Simulation summary

Within AM05, ordered In0.4Al0.6Sb (I-4m2) is found to have a CBM effective mass of 0.05 mₑ.
Within rVV10, a two-dimensional crystal of ordered MoS1.25Se0.5Te0.25 (Pm) (1 monolayer) is found to have a CBM effective mass of 0.58 mₑ.
Within HISS+SOC, ordered AlAs0.6Sb0.4 (R3m) is found to have a theoretical energy gap of 1.4 eV.
NiAu2In (P4/mmm) was studied in DFT (LDA), where its near-Fermi-level density of states (DOS, window half-width ≈ 0.4 eV) equals 0.473 states/eV per atom.
Within DFT (PBEsol), a La_{Ce} center in CeFe2P2 (I4/mmm) (1 out of 5) is found to have a substitution energy E_sub of 0.1 eV.
A Ta_{Ba} center in trigonal BaSi2 (P-3m1) (1 out of 9) was studied in DFT (PBEsol), where its near-Fermi-level density of states (DOS, window half-width ≈ 0.4 eV) equals 0.437 states/eV per atom.
A (100)-oriented film of CaZnGa3 (about 8 Å thick, with strontium in place of the outermost calcium) was studied in hybrid DFT (HSE06), where its theoretical energy gap equals 0.0 eV.
Within DFT (PBEsol), the (111) surface plane of Mg2RuH6 (Fm-3m) (d_slab = 15.2 Å) is found to have an electron affinity of 2.4 eV.
A S_{Se} center in 1T-VSe2 (1 out of 18) was studied in DFT (LDA) (remark: doubtful: the cells may differ in a second way, such as a distortion that only some of them made, so their differences needn't come from the stated change), where its near-Fermi-level density of states (DOS, window half-width ≈ 0.4 eV) equals 0.734 states/eV per atom, its degree of spin polarisation around EF equals 18.22 %, its total magnetic moment per cell equals 6.276 μ_B and its maximum atom-resolved spin moment equals 0.782 μ_B.
A neutral v_{Cu} center (site 1 of 3) in ordered CuIn0.5Al0.5O2 (C2/m) (32 atoms per supercell) was studied in DFT (PBEsol), where its total magnetic moment per cell equals 1 μ_B and its maximum atom-resolved spin moment equals 0.137 μ_B.
Within DFT (LDA), a neutral v_{Te} center (site 6 of 9) in ordered ZnS0.1Te0.9 (P1) (40-atom supercell, elemental reference states) (remark: doubtful: it includes the strain energy of another functional's geometry) is found to have an E_form of 3.3 eV.
The (010) surface plane of CrCo2 (Cmcm) (d_slab = 12.8 Å) was studied in WC (remark: doubtful), where its magnetic moment per atom equals 0.3 Bohr magnetons per atom.
Within BEEF-vdW, the (100) surface plane of Y4ScSb5 (I4/m) (d_slab = 19.1 Å) is found to have a theoretical energy gap of 0.0 eV.
Within hybrid DFT (HSE06), a Cl_{Te} center in Zr2N2Te (P63/mmc) (1 out of 6) is found to have a near-Fermi-level density of states (DOS, window half-width ≈ 0.4 eV) of 0.083 states/eV per atom.
Ga substituting for Al (next to 9 Al and 3 Cr) in CrAl5 (C2/c) (1 in 30) was studied in DFT (r2SCAN), where its substitution energy E_sub equals 0.3 eV.
The (110) surface plane of Mg3La4Co2 (P2/m) (d_slab = 9.9 Å) was studied in DFT (PBEsol), where its γ_surf equals 1.0 J m⁻².